L21 GaMnCo<sub>2</sub>(110), film 8.0 angstroms in thickness | PBEsol | surface formation energy 2.5 J/m2
Ge<sub>3</sub>Sn<sub>2</sub>SiN<sub>8</sub> (space group Pm) | AM05 (remark: doubtful: it includes the strain energy of another functional's geometry) | formation energy per atom 0.0 eV/atom
TaSiC<sub>2</sub> (space group P3m1) | PBE | mean density of states in a window of roughly ±0.4 eV centred on E<sub>F</sub> 0.251 states/eV per atom
MoNiP (space group P-62m), neutral P-on-Mo antisite, 27-atom cell | r2SCAN+SOC | mean density of states in a window of roughly ±0.4 eV centred on E<sub>F</sub> 0.531 states/eV per atom
Li<sub>2</sub>NaH<sub>3</sub>(10-10) (space group P-3m1), film 10.5 angstroms in thickness | PBEsol | slab thickness between the outermost nuclei 9.702 Å | minimum distance between any two atoms 1.778 Å
ZnGePAs (space group R3m) | PBEsol | lattice constant a 3.919 Å | c 19.10 Å | density 4.783 g/cc | mean nearest-neighbour distance 2.343 Å | minimum distance between any two atoms 2.278 Å
La2O3 (space group P6/mmm), F substituting for O, 1 in 18 | PW91 (remark: doubtful: it includes the strain energy of another functional's geometry) | substitution energy -0.5 eV
Li2O (space group Fm-3m) | mBJ | calculated E<sub>g</sub> 7.7 eV [measured: band gap 8.0 eV (single crystal)]
tantalum pentoxide (space group Cm) | r2SCAN | lattice constant a 12.67 Å | unit-cell edge length b 7.004 Å | c 7.167 Å
Al<sub>3</sub>Ga<sub>2</sub>As<sub>5</sub>(11-20) (space group Cm), film 4.0 angstroms in thickness | SCAN | IP 5.7 eV
GeSiO<sub>4</sub> (space group P2<sub>1</sub>), neutral Si-site vacancy (V<sub>Si</sub>), 24-atom supercell | PBE | mean radial displacement of the defect's first coordination shell (positive outward) -0.205 Å | maximum change in position of a host atom 0.573 Å
HgCdS<sub>2</sub>(11-20) (space group R3m), film 4.2 angstroms in thickness | PBE | calculated E<sub>g</sub> 1.6 eV
tetragonal indium monotelluride (space group I4/mcm), Te-site Br (Br<sub>Te</sub>), doped with 6.25% bromine | PBE | lattice constant a 8.626 Å | c 7.275 Å | average distance from the dopant site to its 2 nearest neighbors 2.829 Å | relative change in mean atomic volume 0.524 %
NiAs-type NiTe (space group P63/mmc), (10-10) surface, 13.8 Å film | PBEsol | electron work function 4.7 eV
LiSiNO (space group Pca21), (100) surface, 7.8 Å film | PBEsol | E<sub>vac</sub> − E<sub>CBM</sub> 2.5 eV
NbTi(100) (space group Cmmm), film 4.9 angstroms in thickness | PBE | surface formation energy 1.9 J/m2
Mo2As2O (space group R-3m), (0001) surface, 18.9 Å film | PBEsol | surface formation energy 0.7 J/m2
layered TiLiO<sub>2</sub>, Ti-site Bi (Bi<sub>Ti</sub>), doped with 14.3% bismuth | PBEsol | lattice constant a 2.984 Å | c 14.83 Å | average distance from the dopant site to its 6 nearest neighbors 2.283 Å | relative change in mean atomic volume 7.619 %
ZnCdSSe (space group Pmc2<sub>1</sub>) | Stillinger-Weber (force field) | mean atomic volume 24 Å³ per atom
magnesium metagermanate (space group C2/m) | PBE (remark: doubtful) | reciprocal of the direction-averaged inverse hole effective mass 3.449 m0
RbCs<sub>3</sub>F<sub>4</sub> (space group Pm-3m), neutral F-site vacancy (V<sub>F</sub>) (next to 4 Cs and 2 Rb), 32-atom host supercell, chemical potentials taken from the elemental phases | SevenNet-0 (machine-learned potential) | defect formation enthalpy ΔH<sub>f</sub> 3.6 eV
cubic rubidium hexaiodostannate | PBEsol (remark: doubtful) | elastic modulus C<sub>11</sub> 12.26 GPa | elastic modulus C<sub>12</sub> 12.17 GPa | elastic modulus C<sub>44</sub> 7.64 GPa | G<sub>H</sub> 2.52 GPa | modulus of elasticity (Hill average) 7.09 GPa | Poisson's ratio ν<sub>H</sub> in the Hill approximation 0.404
Pb<sub>7</sub>S<sub>5</sub>Te<sub>2</sub> (space group P-1) | PBEsol | lattice constant a 4.288 Å | unit-cell edge length b 7.423 Å | c 12.83 Å
barium titanate (space group Pmm2), +1.5% biaxial strain in the (100) plane | PBEsol | lattice constant a 3.921 Å | unit-cell edge length b 4.019 Å | c 4.097 Å